DFT results

r²SCAN gives Nb substituting for Sn in CdZnSnSe4 (I-4) (1 in 5) a total spin magnetic moment of the cell of 1 Bohr magnetons and a maximum atom-resolved spin moment of 0.634 Bohr magnetons.

LDA predicts that neutral V_P (site 2 of 4) in Al₆P₄AsSb (Pm) (calculated in a cell of 48 atoms) has a total spin magnetic moment of the cell of 0.990 Bohr magnetons and a maximum atom-resolved spin moment of 0.055 Bohr magnetons.

MVS predicts that Bi_Zr (4-fold site) in ordered Zr₀.₇₅Ti₀.₂₅O₂ (Fmm2) (1 of 6 replaced) has a total spin magnetic moment of the cell of 0.999 Bohr magnetons and a maximum atom-resolved spin moment of 0.245 Bohr magnetons.

CAM-B3LYP gives Cr_Ge in chalcopyrite CdGeAs₂ (dopant: Cr, 25%) a total spin magnetic moment of the cell of 2 Bohr magnetons and a maximum atom-resolved spin moment of 2.995 Bohr magnetons.

HSE12 gives Mn substituting for Al (12-fold site) in Fe5Al8 (I-43m) (1 in 16) (remark: doubtful) a total spin magnetic moment of the cell of 24.32 Bohr magnetons.

r²SCAN predicts that Sb_S (site 3 of 7) in Cd₄HgZn₂S₇ (Cm) (1 of 21 replaced) has a total spin magnetic moment of the cell of 1 Bohr magnetons and a maximum atom-resolved spin moment of 0.269 Bohr magnetons.

GAM predicts that C_N in LiCa₂NSe (P4/mmm) (1 of 8 replaced) has a total spin magnetic moment of the cell of 1 Bohr magnetons and a maximum atom-resolved spin moment of 0.399 Bohr magnetons.

TPSS gives Mn_Li (12-fold site) in Li₈PtO₆ (R-3) (dopant: Mn, 6.25%) a total spin magnetic moment of the cell of 4 Bohr magnetons and a maximum atom-resolved spin moment of 3.458 Bohr magnetons.

WC gives Y_Ca in SrCaPI (R3m) (1 of 7 replaced) (remark: doubtful) a total spin magnetic moment of the cell of 0.008 Bohr magnetons and a maximum atom-resolved spin moment of 0.001 Bohr magnetons.

LDA predicts that neutral Hᵢ in ZnBi₂MnO₆ (R3) (calculated in a cell of 30 atoms) has a total spin magnetic moment of the cell of 10 Bohr magnetons and a maximum atom-resolved spin moment of 3.694 Bohr magnetons.

PBEsol gives Pb_Cr in MgCr₃VS₈ (R3m) (1 of 6 replaced) a total spin magnetic moment of the cell of 14 Bohr magnetons and a maximum atom-resolved spin moment of 2.689 Bohr magnetons.

r²SCAN gives H_O in BaB₂PbO₆ (R-3) (1 of 24 replaced) a total spin magnetic moment of the cell of 1 Bohr magnetons and a maximum atom-resolved spin moment of 0.168 Bohr magnetons.